DFT results

Compound & Space group & System & Method & Remark & Result \\
\hline
gas-phase dissociative electron attachment e⁻ + Hf(MeCp)(NMe2)3 → Hf(MeCp)(NMe2)2 + NMe2⁻ & - & - & PBE0-D3(BJ)//ωB97X-D3(BJ) & not checked against measurements & 0 K thermochemical limit for the reaction 3.34 eV \\
splitting of chemisorbed CH$_{3}$CH$_{2}$CH$_{3}$ into adsorbed CH$_{3}$CHCH$_{3}$ and a hydrogen adatom on Si-terminated C54-type TiSi$_{2}$(111) & - & - & rev-vdW-DF2 & not checked against measurements & reaction energy relative to isolated adsorbed species, without coadsorbate interactions 0.11 eV \\
melt-quenched amorphous InGaZnO$_{4}$ (quench rate 3 K/ps) & - & O atom (bonded to 2 In, 1 Ga and 1 Zn; 3.63 Å from the defect) at interstitial H (charge -1; as a hydroxyl; nearest metals Ga at 2.4 Å, Zn at 2.6 Å, Ga at 2.6 Å, In at 2.7 Å and In at 2.9 Å) & DFT-r2SCAN & not checked against measurements; a learned potential made the glass; metals trap two of the electrons, and in HSE06 such forms are almost never as stable as charge +1; includes a lasting rearrangement of the glass; without the cell's charged background, about 0.2 eV higher per unit of positive charge; with the core hole its sign may differ & O 1s binding energy shift in the initial-state approximation, relative to the O mean in the pristine film 0.18 eV; O 1s binding energy shift in the initial-state approximation, relative to the same atom without the defect 0.14 eV \\
tungstenite (tungsten disulfide) & No. 194 & interstitial Mn atom & r2SCAN+rVV10 & - & manganese Bader net charge at a total defect charge of +2 1.33 e; manganese Bader net charge at a total defect charge of +1 1.17 e; manganese Bader net charge at a total defect charge of 0 0.88 e \\
bare Si(111), with adatoms and rest atoms (2×2) & - & etch step Cl2(g) → 2 Cl (each on 1 Si) (Cl2 breaking its Cl-Cl bond), 1.54 nm² supercell & RPBE//r2SCAN+rVV10 & not checked against measurements & product energy with respect to the separated reactants -4.67 eV \\
gas-phase electron-impact dissociative ionization BCl + e⁻ → B⁺ + Cl + 2e⁻ & - & - & CCSD(T)//ωB97X-D3(BJ) & not checked against measurements & 0 K thermochemical limit for the reaction 13.44 eV \\
Si3Ge (P-4m2) with Sn on 12.5% of the Ge sites (1.5×10²¹ cm⁻³) & - & ordered alloy, periodic array of neutral dopants, at the undoped r2SCAN lattice, no spin-orbit coupling & DFT-r2SCAN & not checked against measurements & theoretical band gap of the pristine host 0.553 eV; theoretical HOMO–LUMO gap of the doped supercell over the sampled k-points 0.482 eV \\
Al(111) with 3.6 H per nm² on its terrace & - & etch step *AlH + *H → AlH2(g) (the Al is an adatom, and takes H from the terrace), 1.10 nm² cell & RPBE//r2SCAN+rVV10 & not checked against measurements; the open-shell product is less sure & overall barrier including desorption (largest rise from any state to a later one) 1.96 eV \\
elementary step CH$_{3}$NH$_{2}$* + * → CH$_{3}$NH* + H* on Al$_{3}$Ta(110) with Al termination & - & - & rev-vdW-DF2 & - & N-H bond length in the transition state (breaking bond) 1.54 Å; ν$_{imag}$ of the transition state (magnitude, slab frozen) 1210 cm^-1; q$_{ads}$(TS), net Bader charge -0.90 e; zero-point energy correction to the forward activation energy -0.26 eV \\
amorphous TiO2 with 4.1 OH per nm² & - & aniline adsorbed, 1.46 nm² cell & r2SCAN+rVV10 & not checked against measurements; one patch of a glass that a learned potential made & molecular ΔE$_{ads}$ (negative for binding) -1.30 eV \\
Ir-terminated CsCl-type IrAl(111) with a flat, clean surface & - & primitive surface cell & DFT-r2SCAN & not checked against measurements & interband reflection probability of electrons 0.00 \\
amorphous In-Ga-Zn oxide (In:Ga:Zn = 1:1:4) & - & Zn atom (bonded to 4 O; 3.97 Å from the defect) at interstitial H (charge +1; as a hydroxyl; nearest metals Zn at 2.3 Å, Zn at 2.4 Å, Zn at 2.5 Å, Zn at 2.6 Å and In at 2.7 Å) & HSE06 on r2SCAN geometries & such values missed their lab check; a learned potential made the glass & nuclear quadrupole coupling constant C_Q of ⁶⁷Zn 16.8 MHz \\
hydroxyl-covered monoclinic HfO$_{2}$(-111) with OH densities of 2.3 nm⁻² (terminal) and 2.3 nm⁻² (bridging) & - & surface O atom (bonded to H and Hf, and to Ga of the adsorbate; accepting an H bond from O; 0.1 Å above the adsorbate-free surface's top heavy atom) beside intact adsorbed GaEt3, adsorbed at a surface density of 0.76 × 10¹⁴ per cm² & PBEsol ΔSCF on r2SCAN+rVV10 geometries & its lab check passed, but had no case like this & oxygen 1s ionisation energy referred to the adsorbate-free surface's vacuum level after calibration against a single measured line 536.49 eV; O 1s relative binding energy (substrate line set to zero) 1.14 eV \\
gaseous BH2Ph⁻ & - & doublet, anion of: phenylborane & ωB97X-D3(BJ) & - & Hirshfeld atomic charge of B -0.12 e; Hirshfeld net atomic charge of each hydrogen atom bonded only to the central boron atom -0.13 e; Hirshfeld charge on the phenyl ligand -0.62 e; Hirshfeld ρ$_{s}$(B) 0.41; Hirshfeld spin population on each terminal H atom bonded to the central B 0.03; Hirshfeld spin population on the phenyl ligand 0.53 \\
4H-SiC & P63mc & interstitial Ir, net spin 1 μB at charge +2 and 0 μB at charge +1, in a metastable form at charge +1 & HISS & one charge is never the lowest (negative U) & generalised configuration coordinate offset ΔQ between the +2 and +1 charge states 3.16 amu^½ Å; largest shift in atomic position between the relaxed +2 and +1 charge states 0.18 Å \\
zinc oxide & No. 186 & Ca on Zn's site at the I1 stacking fault on (0001), defect charge of 0 & DFT-r2SCAN & - & Q$_{Bader}$(Ca), site nearest the fault plane 1.54 e; nearest-neighbour distance of Ca at the site closest to the fault plane 2.184 Å; QTAIM charge of Ca at a site remote from the fault 1.54 e; shortest interatomic distance to Ca at a site far from the fault 2.183 Å; relaxation volume far from the fault 8.7 Å³ \\